When the etch step *HfF4 + HCl(g) → *HfF4-Cl + H (on 1 O) (HCl splitting its H-Cl bond) on fluorinated monoclinic HfO2(-111), with 18.3 F per nm² (at a site where one Hf atom starts bonded to O at 1.96, O at 1.98, O at 2.22, F at 2.01, F at 2.05, F at 2.14, F at 2.34 Å, 1.31 nm² cell) is calculated with r2SCAN+rVV10 (remark: not checked against measurements; the surface is metastable, as it has a lower form), the E(TS) − E(adsorbed state) is 1.10 eV, the energy of the transition state relative to the isolated reactants is 0.70 eV, the activation energy of the reverse reaction is 0.06 eV and the effective barrier, defined as the largest rise from any state to a later state is 1.10 eV.
We ran HSE06-D3(BJ)//r2SCAN+rVV10 on the reaction Ba* + 2 F* + Hacac(g) → Ba vacancy + BaF(acac)(g) + HF(g) at a top Ba atom (originally bonded to 7 F) on BaF2 surface with (111) orientation (1.48 nm² slab cell) (remark: r2SCAN+rVV10 missed its lab check on which materials etch) and found that its overall reaction energy per atom removed is 5.56 eV.
When an O atom (bonded to 2 In and 1 Ga; 2.89 Å from the defect) at interstitial H (charge -1; as a hydroxyl; nearest metals Ga at 2.3 Å, Ga at 2.5 Å, Zn at 2.8 Å, In at 2.9 Å and In at 3.0 Å) in glassy InGaZnO4 is calculated with DFT-r2SCAN (remark: such values missed their lab check; a learned potential made the glass; it may ionize in a larger cell; metals trap two of the electrons, and in HSE06 such forms are almost never as stable as charge +1; includes a lasting rearrangement of the glass), the ¹⁷O NMR quadrupolar coupling parameter C_Q is -5.35 MHz and the EFG asymmetry parameter η is 0.51.
We ran RPBE//r2SCAN+rVV10 on the reaction N(surface) + 1/2 O2(g) → O(surface) + 1/2 N2(g) on initially clean TiN(100) after O-for-N substitution at 5.6 nm⁻² (0.71 nm² slab cell) (remark: not checked against measurements) and found that its coverage-averaged reaction energy, 0 → this coverage is -1.94 eV.
We ran r2SCAN-D4//ωB97X-D3(BJ) on the gas-phase dissociative ionization e⁻ + BMe(OH) → B(OH)⁺ + CH3 + 2 e⁻ (remark: not checked against measurements) and found that its 0 K thermochemical limit for the reaction is 11.91 eV.
When the complexation of aqueous WO2(OH)2(H2O)2 by C6H5NO2 to form WO2(C6H4NO2)(OH)(H2O) plus 2 H2O (ligand, in any protonation state: picolinate) is calculated with r2SCAN-D4/SMD//B3LYP-D4 with 12 explicit outer waters (remark: not checked against measurements, and ωB97M-V/SMD's mean absolute error on binding constants is 1.8 log units), the log10(K_eq) at T = 25 °C is -0.8.
When benzene adsorbed on fluorinated α-Al2O3(0001), with 15.3 bridging F per nm² (intact molecule, surface coverage 0.73 nm^-2) is calculated with r2SCAN+rVV10, the net charge of the adsorbed species by Bader partitioning is 0.04 e and the vacuum level shift ΔE_vac due to adsorption is 0.00 eV.
We ran scalar-relativistic r2SCAN on an isolated pair of neutral He and F atoms (lowest electronic state found, positive if the F end is positive) and found that its μ at 1.2 Å separation is -0.76 D, its μ at 1.3 Å separation is -0.65 D, its μ at 1.4 Å separation is -0.53 D, its μ at 1.5 Å separation is -0.42 D, its μ at 1.6 Å separation is -0.33 D and its μ at 1.8 Å separation is -0.19 D.
We ran ωB97M-V without VV10//ωB97X-D3(BJ) on gaseous MoCp2F2 (name: bis(cyclopentadienyl)difluoromolybdenum) and found that its dipole moment is 5.36 D.
We ran rev-vdW-DF2 on an ordered monolayer of the carboxylic acid C11H5F17O2 (R-COOH → RCOO* + ½ H2, R = 1H,1H,2H,2H-perfluorodecyl) on unmodified copper (111) (surface density 3.04 molecules per nm², 1 in each cell) (remark: this kind of calculation missed its lab check; such changes were mostly too negative) and found that its work function shift ΔΦ on coating is 0.87 eV.
We ran rev-vdW-DF2 on H abstraction from adsorbed cyclo[CH2CH2CH2CH2CHCH] giving adsorbed cyclo[CH2CH2CH2CHCHCH] and adsorbed H on Ru/Si-terminated CsCl-type RuSi(110) and found that its stretched C-H bond length in the TS geometry (bond breaking) is 1.73 Å, its absolute value of the transition-state imaginary frequency, frozen slab is 668 cm^-1, its net QTAIM charge on the adsorbate in the transition state is -0.21 e and its ZPVE correction to the forward barrier height is -0.14 eV.
We ran ωB97M-V//ωB97X-D3(BJ) on the gas-phase dissociative electron attachment e⁻ + SiBr(NMe2) → SiBr⁻ + NMe2 (remark: not checked against measurements) and found that its 0 K thermochemical limit for the reaction is 2.80 eV.
We ran HSE06 (partly with r2SCAN force constants) + T-matrix and Boltzmann transport on Se on O's site in beta-Ga2O3 (C2/m) (threefold (two octahedral Ga neighbors) O site, neutral, 1e20 defects/cm³) (remark: the same calculation in r2SCAN missed its lab check; the longest shear waves are probably too slow) and found that its avg. phonon-defect relaxation rate 1/τ_def (f = 1 THz) is 0.26 ns⁻¹.
We ran PBE0-D3(BJ)//ωB97X-D3(BJ) on the gas-phase dissociative ionization e⁻ + SnCl3Br → SnCl2Br⁺ + Cl + 2 e⁻ (remark: not checked against measurements) and found that its 0 K thermochemical limit for the reaction is 11.99 eV.
We ran LAK + Boltzmann transport with a constant mean free path on Hf9Ni11 (I4/m) (DFT-r2SCAN optimised crystal structure) (remark: not checked against measurements) and found that its three-axis average of the transverse orbital MR at a field-mean free path product of 100 T nm is 4.3 %, its three-axis average of the transverse orbital MR at a field-mean free path product of 1000 T nm is 110 %, its longitudinal Lorentz-force magnetoresistance Δρ/ρ_0 (three-axis mean, B × mean free path = 100 T nm) is 2.1 % and its longitudinal Lorentz-force magnetoresistance Δρ/ρ_0 (three-axis mean, B × mean free path = 1000 T nm) is 33 %.
When anatase-structured TiO2–HfO2 ordered as a (001) superlattice (alternating 2 and 2 cation layers, stress-free, space group P21/m, axes of the ideal anatase cell with a ≤ b) is calculated with PBEsol on r2SCAN+rVV10 geometries (remark: not checked against measurements), the site-averaged aa component of the Hf Born effective charge tensor is 5.17 e, the average Hf Born charge Z* parallel to b is 5.12 e, the ⟨Z*_cc⟩ of Hf is 5.53 e, the site-averaged aa component of the Ti Born effective charge tensor is 6.15 e, the average Ti Born charge Z* parallel to b is 5.83 e and the ⟨Z*_cc⟩ of Ti is 4.84 e.
We ran LAK on r2SCAN geometries on an O atom (bonded to 1 In and 3 Zn; 3.76 Å from the defect) at interstitial H (charge +1; as a hydroxyl; nearest metals Zn at 2.4 Å, Zn at 2.4 Å, In at 2.7 Å, In at 2.8 Å and In at 2.8 Å) in amorphous In-Ga-Zn oxide (In:Ga:Zn = 2:1:3) (remark: such values missed their lab check; a learned potential made the glass) and found that its ¹⁷O NMR quadrupolar coupling parameter C_Q is -2.03 MHz.
When a C atom occupying a B lattice site paired with a B monovacancy (CB–VB) in BN (F-43m) (lowest-energy structure taken separately for each charge) is calculated with DD-r2SCAN (remark: not checked against measurements), the algebraically smallest eigenvalue of P_ij, the elastic dipole tensor, in the -2 charge state with E_F at the valence-band edge (positive if the crystal expands) is 1.6 eV, the intermediate principal value of the force dipole tensor (elastic dipole, positive for dilation of the crystal) in the -2 charge state, E_F at the valence band top is 3.1 eV and the largest elastic dipole eigenvalue at charge -2, Fermi energy at the valence-band maximum (positive if the lattice expands) is 5.5 eV.
We ran RPA+rSE@PBEsol//r2SCAN+rVV10 on HF adsorbed on H-terminated 4H-SiC(0001), with one H on each top Si atom (intact molecule, surface coverage 1.02 nm^-2) (remark: not checked against measurements) and found that its adsorption energy, defined as E(adsorbate/surface) − E(surface) − E(free adsorbate) is -0.09 eV.
When the etch step SF4(g) → F (on 1 Ti) + SF3 (on 1 O) (SF4 breaking its S-F bond) on bare rutile-phase TiO2(110) slab (1.15 nm² slab cell) is calculated with r2SCAN+rVV10 (remark: not checked against measurements; sensitive to the slab's thickness), the adsorption energy E_ads prior to reaction, with negative values for exothermic adsorption is -0.90 eV and the reaction energy with the separated reactants as the zero of energy is -1.56 eV.
We ran rev-vdW-DF2 on the C_Si defect 0.6 Å beneath the Co/Si-terminated (100) surface of CoSi (C does not stay on-site when relaxed) and found that its C z-coordinate relative to the top atoms of the clean slab (positive towards vacuum) is -0.13 Å, its C displacement from the ideal lattice site is 0.88 Å, its d_min(C–Co) is 1.84 Å, its d_min(C–Si) is 2.04 Å, its Bader effective charge of C is -0.92 e and its max. host atom displacement is 0.53 Å.
We ran r2SCAN+rVV10 on O3 adsorbed on Ru(0001), with a quarter layer of O in hcp hollows (2×2) (coverage 0.99 per nm², intact) (remark: a lower site may have been missed; at best metastable, as a reacted form is lower in r2SCAN+rVV10) and found that its length of the shortest adsorbate-to-surface O-Ru bond is 1.95 Å and its largest change in O-O bond length on adsorption is 0.215 Å.
We ran rev-vdW-DF2 on the reaction N2H4* + Cl* → NH2NH* + HCl* on W(110) (remark: not checked against measurements) and found that its ΔE of reaction with adsorbates at infinite separation is 1.04 eV.
We ran DFT-r2SCAN on a Co atom occupying a Ni lattice site (CoNi) in NiAl (Pm-3m) (rich limits from the elemental reference phases or the onset of spontaneous vacancy formation, neglecting secondary compound phases) (remark: not checked against measurements) and found that its solution energy of Co under Ni-rich conditions, relative to bulk Co is 0.29 eV and its solution energy of Co under Al-rich conditions, relative to bulk Co is -0.77 eV.
We ran HSE06 (relaxed in HSE06) on interstitial O in amorphous In-Zn oxide (In:Zn = 5:1) (remark: a learned potential made the glass; not checked against measurements, and a related check on crystals missed) and found that its standard deviation over sites of the effective correlation energy U is 0.52 eV.
When a surface Zr atom (bonded to 6 O, and to N of the adsorbate; 1.5 Å below the adsorbate-free surface's top heavy atom; one of 2 alike) beside the adsorbed product of the step O-H* + ZrCp(NMe2)3 → O-Zr(C5H5)(NMe2)2* + HNMe2 on OH-terminated m-ZrO2(-111) (4.5 bridging OH nm⁻²) (adsorbed at an areal density of 0.75/nm²) is calculated with HSE06 ΔSCF on r2SCAN+rVV10 geometries (remark: its lab check passed, but had no case like this; the product may have lower forms; less sure for a transition metal in a compound), the Zr 3d5/2 BE shift from the substrate signal is -0.05 eV.
When the gas-phase dissociation Bi(OMe)2⁺ → Bi(OMe) + OCH3⁺ (rearranged) is calculated with ωB97M-V//ωB97X-D3(BJ) (remark: not checked against measurements), the dissociation energy D_0 is 2.16 eV.
We ran r2SCAN-D4//rev-vdW-DF2 on gaseous InC4H12NO in the saturated vapor over solid In2(C2H6NO)2(Me)4 (C2H6NO has SMILES CN(C)[O-]) (molecular crystal, space group P21/c, 2 formula units per primitive cell, hypothetical packing copied from the Ga analogue) (remark: the same calculation in rev-vdW-DF2 missed its lab check on differences between like compounds; melting and decomposition are ignored; this method overstates metal-organics' vapor pressures, on average over tenfold; the real compound may be bridged, and far less volatile) and found that its mole fraction at the temperature giving a vapor pressure of 1 Torr is 8e-06.
We ran r2SCAN on r2SCAN+rVV10 geometries on a surface O atom (bonded to H and Si, and to Hf of the adsorbate; donating an H bond to O; 0.5 Å below the adsorbate-free surface's top heavy atom) beside intact adsorbed HfF4 on amorphous SiO2 surface with OH at an areal density of 4.1 nm⁻² (adsorbed at an areal density of 0.69/nm²) (remark: one small patch, and a learned potential made the glass; the surface is metastable, as it has a lower form) and found that its initial-state Bader charge of O (no core hole) is -1.51 e and its Bader charge on O in the core-hole state, including the charge of the hole is -0.87 e.
When an interstitial P atom (P_i) in 2H-WS2 is calculated with DFT-HSE06, the closest phosphorus–sulfur distance, charge state 0 is 1.91 Å and the closest phosphorus–sulfur distance, charge state -1 is 1.88 Å.
We ran ωB97M-V//ωB97X-D3(BJ) on the gas-phase ion-pair formation e⁻ + SiH3(tBu) → SiH2(tBu)⁺ + H⁻ + e⁻ (remark: not checked against measurements) and found that its 0 K thermochemical limit for the reaction is 9.94 eV.
When water attack facilitated by HF(aq) on the SiN_x model cluster Si(NH2)3-N(SiH3)2 with rupture of the Si–N bond (microsolvated by 3 extra waters, 1 mol/L etchant, associative route) is calculated with ωB97M-V/C-PCM//B3LYP-D4 (remark: this method missed its lab check), the free energy of the pre-reaction complex with respect to the isolated reactants at 25 °C is 16.3 kJ/mol, the relative Gibbs energy of TS1 (Si-O formation, 25 °C, separated reactants taken as zero) is 40.1 kJ/mol, the relative free energy ΔG of the adduct IM1 at 25 °C (separated reactants taken as zero) is 6.2 kJ/mol, the free energy of the second transition state (2 hydrogen transfers) with respect to the isolated reactants at 25 °C is 21.6 kJ/mol, the relative Gibbs energy of the adduct INT2 (25 °C, separated reactants as zero) is 12.5 kJ/mol and the G_rel of the 3rd TS (2 H transfers, T = 25 °C, separated reactants as reference) is 24.8 kJ/mol.